* PbCuF4 in C2/m, (010) surface, 11.5 Å film: r2SCAN net spin moment 0.17 μ_B/atom
* Al3 Au1 Pt2 Zr3(10-10) in P-62m, #189, 17.7 Å film: SOGGA work function Φ 3.68 eV
* O16 Sn3 Ti1 Zr4 in Pmm2, #25: rigid-ion Morse (force field) Debye temperature from elastic wave velocities 641.5 K
* I3 Nb1 Se1 in C2/c, #15, chlorine incorporated on the selenium sublattice, 1 in 8: HSE06+D3 calculated largest spacing between adjacent energy levels near the Fermi level 1.003 eV, calculated energy of the lowest unoccupied state relative to the highest occupied state 1.003 eV, total spin magnetic moment of the cell 1 μB, largest atomic spin magnetic moment 0.435 μB
* delta-Pd2Al3, rhodium incorporated on the aluminum sublattice (6-fold site), 1 in 27: MS-PBEl density of electronic states g(E) within roughly 0.4 eV on either side of the Fermi level 0.326 states/eV per atom
* Mg1 Se4 Te1 Zn4 in C2, #5: r2SCAN0 calculated band gap 3.05 eV
* barium zinc oxide(100) in Pnma, #62, 6.0 Å film: r2SCAN+SOC (remark: doubtful: it includes the strain energy of another functional's geometry) surface formation energy 0.87 J m⁻²
* Al1 Ga4 P1 Sb4(100) in Imm2, #44, 8.5 Å film: rev-vdW-DF2 electron affinity 4.32 eV
* NbRhP in Pnma: BEEF-vdW volume per atom 14.4 A^3/atom
* Hf2AlN MAX phase: r2SCAN lattice constant a 3.181 Å, c-axis lattice parameter 14.28 Å
* ScCr2Te4 in C2/m, (001) surface, 18.4 Å film: rev-vdW-DF2 net spin moment 0.97 μ_B/atom
* MgZn3O4 in C2/m, Ni substituting for Zn (site 2 of 2), 8.33% Ni: LDA total spin magnetic moment of the cell 2.031 μB, largest atomic spin magnetic moment 1.560 μB
* Mo2 S8 Ta1 W1 in Pm, #6, neutral molybdenum vacancy (site 1 of 2), 24-atom cell, from the pure elements: rVV10 formation enthalpy 5.65 eV
* Ga2 Mn5 Zn1 in I4/mmm, #139: PBEsol (remark: doubtful) K0 150 GPa
* Al2 Se1 Te1 in P3m1, #156, cadmium incorporated on the aluminum sublattice (site 2 of 4), 1 in 16: rev-vdW-DF2 (remark: doubtful) energy of substitution 0.80 eV
* Ge3 N8 Si2 Sn1 in R-3m, #166: DSH calculated largest spacing between adjacent energy levels near the Fermi level 3.129 eV, calculated energy of the lowest unoccupied state relative to the highest occupied state 3.129 eV
* Ge1 Mo1 Si1 in P4/nmm, #129: optB88-vdW (remark: doubtful: it includes the strain energy of another functional's geometry) formation energy -0.17 eV atom⁻¹
* Ru3Al2B2 in Cmmm, (100) surface, 6.0 Å film: PBEsol density of electronic states g(E) within roughly 0.2 eV on either side of the Fermi level 0.502 states/eV per atom
* Mo8 Ti1(110) in I4/mmm, #139, 13.3 Å film: HISS (remark: doubtful: it includes the strain energy of another functional's geometry) surface formation energy 3.45 J m⁻²
* rock-salt lead monoselenide, tantalum incorporated on the lead sublattice, 1 in 16: MS-PBEl (remark: doubtful: the moment doesn't fit the electron count, so bands are partly filled on this k-mesh) total spin magnetic moment of the cell 2.359 μB, largest atomic spin magnetic moment 1.240 μB
* Fe1 Ni4 Pt3 in Immm, #71: r2SCAN volume per atom 12.7 A^3/atom
* Mo1 Nb1 Se8 Ta2 in P-6m2, #187, vanadium incorporated on the niobium sublattice, 1 in 4: MACE-MPA-0 (machine-learned potential) (remark: doubtful: it includes the strain energy of another functional's geometry) energy of substitution 0.42 eV
* Be2 F5 Rb1 in C2, #5: DD-r2SCANH calculated largest spacing between adjacent energy levels near the Fermi level 13.77 eV, calculated energy of the lowest unoccupied state relative to the highest occupied state 13.77 eV
* Ir2 Mo1(100) in Pnma, #62, 4.8 Å film: GAM density of electronic states g(E) within roughly 0.2 eV on either side of the Fermi level 1.166 states/eV per atom
* La3 Zn2(101) in I4/mmm, #139, 3.7 Å film: PBEsol calculated band gap 0.00 eV
* Y8GaP3Se4 in R-3m, neutral P vacancy, 32-atom cell, from the pure elements: PBEsol formation enthalpy 4.01 eV
* Co2 Fe1 Ni4 Pt1 in P4mm, #99, neutral nickel-on-platinum antisite, 32-atom cell: r2SCAN average outward displacement of the defect's nearest neighbors -0.049 Å, maximum atomic displacement in the host lattice 0.056 Å
* Au3 Bi1 In1 Sb1 in P21/m, #11: PBEsol density of electronic states g(E) within roughly 0.4 eV on either side of the Fermi level 0.427 states/eV per atom
* Ga5 P2 Sb3(11-20) in R3m, #160, 6.2 Å film: r2SCAN ionization potential 5.11 eV
* Mn3 Pd12 Sb1 in P4/mmm, #123: PBEsol+DMFT largest paramagnetic-state d-shell local moment at long times 4.110 μB, largest instantaneous d-electron local moment 4.191 μB
* Ga3 In5 P8 in Cm, #8, neutral oxygen in an interstitial position, 32-atom cell: MGGAC calculated largest spacing between adjacent energy levels near the Fermi level 2.102 eV, calculated energy of the lowest unoccupied state relative to the highest occupied state 2.102 eV
* Ti4VGa5 in P4/mmm, (110) surface, 3.9 Å film: HSE06 work function Φ 3.79 eV